Simulation summary

PaTe3 (P21/m) by vdW-DF3-opt2 => magnetic moment 0.0 Bohr magnetons per atom
Gd3Mg2AlSi2O12 (I41/acd) by r2SCAN (remark: the magnetic order is undecided) => magnetic moment 0.0 Bohr magnetons per atom
LiInSi (P63mc) by r²SCAN+rVV10 => magnetic moment 0.0 Bohr magnetons per atom
Na2SnSbI (R3m) by HSE06+D3 => magnetic moment 0.0 Bohr magnetons per atom
Ru3In2Sb5 (I4/mmm) by r²SCAN+rVV10 => magnetic moment 0.0 Bohr magnetons per atom
BaAlGe (P-6m2) by r²SCAN+rVV10 => magnetic moment 0.0 Bohr magnetons per atom
La2BiTh2SbO2NH (Pmm2) by r2SCAN => magnetic moment 0.0 Bohr magnetons per atom
MgHg2Te3 (Imm2) by r2SCAN => magnetic moment 0.0 Bohr magnetons per atom
Zr2OsIrSb2 (P-4m2) by r2SCAN => magnetic moment 0.0 Bohr magnetons per atom
Pt5TeSe3 (P3m1) by vdW-DF3-opt2 => magnetic moment 0.0 Bohr magnetons per atom
InGa2N3 (Cc) by r2SCAN => magnetic moment 0.0 Bohr magnetons per atom
BaMn2VO4(AsO4) (Ibca) by r²SCAN+U => magnetic moment 0.0 Bohr magnetons per atom
Mn2TiO6 (P1) by r²SCAN+U (remark: the magnetic order is undecided) => magnetic moment 0.4 Bohr magnetons per atom
KOsCl6 (R-3) by r²SCAN+rVV10 => magnetic moment 0.0 Bohr magnetons per atom
Be2AlPSe2 (Cmc21) by HSE06 => magnetic moment 0.0 Bohr magnetons per atom
BiSbAs2 (P3m1) by r²SCAN+rVV10 => magnetic moment 0.0 Bohr magnetons per atom
V2CrGa (F-43m) by r2SCAN => magnetic moment 0.2 Bohr magnetons per atom
YTh2H6 (I4/mmm) by r2SCAN => magnetic moment 0.0 Bohr magnetons per atom
Sn2Ta2O7 (P21) by r2SCAN => magnetic moment 0.0 Bohr magnetons per atom
NiAs-type MnO (P63/mmc) by r²SCAN+U => magnetic moment 0.0 Bohr magnetons per atom
KBeHCl2 (Pnma) by r2SCAN => magnetic moment 0.0 Bohr magnetons per atom
Sn3W2O9 (P-1) by r2SCAN => magnetic moment 0.0 Bohr magnetons per atom
inverse Heusler Fe2CoAl by r2SCAN => magnetic moment 1.5 Bohr magnetons per atom
Ra3AlN3 (P21/c) by revTPSS => magnetic moment 0.0 Bohr magnetons per atom
Bi2CdSnS5 (P3m1) by r2SCAN => magnetic moment 0.0 Bohr magnetons per atom
BaCaTaN3 (Cc) by r²SCANh => magnetic moment 0.0 Bohr magnetons per atom
IrPd4ZnGe (P4/mmm) by r2SCAN (remark: the magnetic order is undecided) => magnetic moment 0.2 Bohr magnetons per atom
La5Ru4As4O6 (I4/mmm) by r2SCAN => magnetic moment 0.0 Bohr magnetons per atom
Na2FeRhO4 (P2/m) by r²SCAN+U => magnetic moment 0.0 Bohr magnetons per atom
ScCuZnAsP (P3m1) by r2SCAN => magnetic moment 0.0 Bohr magnetons per atom
Cu8AlGe (P21) by r2SCAN => magnetic moment 0.0 Bohr magnetons per atom
YTa7O19 (P-6c2) by HSE06 => magnetic moment 0.0 Bohr magnetons per atom